Calculated properties

Within RPBE ΔSCF on r²SCAN+rVV10 geometries, a surface Si atom (bonded to 3 Co and 2 Si, and to C of the adsorbate; level with the adsorbate-free surface's top heavy atom) beside intact adsorbed W(CO)6 on pristine CoSi2(111) terminated by a complete Si–Co–Si triple layer (coverage 0.91 per nm²) (remark: its lab check passed, but had no case like this; partly dissociated, with a bond stretched by over 18%; at best metastable, as a reacted form is lower) is found to have a core-level Si 2p3/2 binding energy (from the Fermi level, calibrated to one measured line) of 99.19 eV and a core-level Si 2p3/2 binding-energy shift (relative to the substrate's own line) of -0.30 eV. A Si atom (in C8H20N2Si; bonded to 2 N, and to 2 Ru of the surface) of reacted SiH2(NHtBu)2 (split into C8H21N2Si (on Ru) and H (on Ru)) on clean Ru(0001) (coverage 0.63 per nm²) was studied in r²SCAN ΔSCF on r²SCAN+rVV10 geometries (remark: its lab check passed, but had no case like this; other products may be lower), where its core-level Si 2p3/2 binding energy (from the Fermi level, calibrated to one measured line) equals 100.18 eV. Within PBEsol ΔSCF on r²SCAN+rVV10 geometries, a surface Si atom (bonded to 3 N, and to Cl of the adsorbate; 0.4 Å below the adsorbate-free surface's top heavy atom; one of 3 alike) beside intact adsorbed BCl3 on clean β-Si3N4(0001) slab (coverage 0.67 per nm²) (remark: its lab check passed, but had no case like this; the surface is metastable, as it has a lower form; at best metastable, as a reacted form is lower) is found to have a core-level Si 2p3/2 binding energy (from the vacuum level of the adsorbate-free surface, calibrated to one measured line) of 107.41 eV and a core-level Si 2p3/2 binding-energy shift (relative to the substrate's own line) of 0.69 eV. Within PBEsol ΔSCF on r²SCAN+rVV10 geometries, a surface Si atom (bonded to 3 Si, and to Si of the adsorbate; 0.3 Å below the adsorbate-free surface's top heavy atom; one of 2 alike) beside reacted Si2H6 (split into 2 × SiH3 (on Si)) on bare Si(100) in the p(2×2) buckled-dimer reconstruction (coverage 0.85 per nm²) (remark: its lab check passed, but had no case like this; other products may be lower) is found to have a core-level Si 2p3/2 binding energy (from the vacuum level of the adsorbate-free surface, calibrated to one measured line) of 104.29 eV and a core-level Si 2p3/2 binding-energy shift (relative to the substrate's own line) of -0.05 eV. A Si atom (bonded to O and 3 C) of intact adsorbed SiMe3(OEt) on hydroxylated monoclinic HfO2(-111) surface (2.3 terminal OH/nm², 2.3 bridging OH/nm²) (coverage 0.76 per nm²) was studied in HSE06 ΔSCF on r²SCAN+rVV10 geometries (remark: its lab check passed, but had no case like this), where its core-level Si 2p3/2 binding energy (from the vacuum level of the adsorbate-free surface, calibrated to one measured line) equals 106.45 eV. A Si atom (in H5Si2; bonded to 3 H and Si) of reacted Si2H6 (split into H5Si2 (on O) and H (on Si)) on dried amorphous SiO2 surface with strained, exposed Si and a free OH density of 1.4 nm⁻² (coverage 0.69 per nm²) was studied in PBEsol ΔSCF on r²SCAN+rVV10 geometries (remark: its lab check passed, but had no case like this; one small patch, and a learned potential made the glass; the surface is metastable, as it has a lower form; other products may be lower), where its core-level Si 2p3/2 binding energy (from the vacuum level of the adsorbate-free surface, calibrated to one measured line) equals 105.81 eV and its core-level Si 2p3/2 binding-energy shift (relative to the substrate's own line) equals -2.76 eV. Within PBEsol ΔSCF on r²SCAN+rVV10 geometries, a surface Si atom (bonded to 4 Ni and Si, and to F of the adsorbate; 0.1 Å above the adsorbate-free surface's top heavy atom; one of 2 alike) beside reacted F2 (split into 2 × F (on Si)) on bare (010) surface of NiSi (space group Pnma, b < a and b < c) (coverage 0.89 per nm²) (remark: its lab check passed, but had no case like this; the thin slab distorts; the surface is metastable, as it has a lower form; other products may be lower) is found to have a core-level Si 2p3/2 binding energy (from the Fermi level, calibrated to one measured line) of 100.15 eV and a core-level Si 2p3/2 binding-energy shift (relative to the substrate's own line) of 0.39 eV. Within r²SCAN ΔSCF on r²SCAN+rVV10 geometries, a Si atom (bonded to 3 C and Cl) of intact adsorbed SiMe3Cl on bare TiN (100) substrate (coverage 0.86 per nm²) (remark: its lab check passed, but had no case like this; at best metastable, as a reacted form is lower; the hole is probably overscreened in this small cell) is found to have a core-level Si 2p3/2 binding energy (from the Fermi level, calibrated to one measured line) of 102.70 eV.